First-principles data

Compound & System & Theory & Remark & E$_b$ (positive = bound) vs. 2 isolated interstitial H atoms 4.1 Å into a-SiO$_2$, E$_F$ at the VBM of a-InGaZnO$_4$ [eV] & Binding energy relative to 2 separated H interstitials 4.1 Å deep in amorphous SiO$_2$ (positive for binding), with the Fermi level at the a-InGaZnO$_4$ CBM [eV] \\
\hline
O vacancy decorated with 2 H atoms near the amorphous SiO$_2$/amorphous InGaZnO$_4$ interface & a-InGaZnO$_4$ side of interface 2, d = 0.7 Å & HSE & one site in one model; includes a wider rearrangement of the stack; an unsure charge correction; a lower structure may be missing; the passivant doesn't stay bonded at the defect; not checked against measurements & 1.68 & 1.68 \\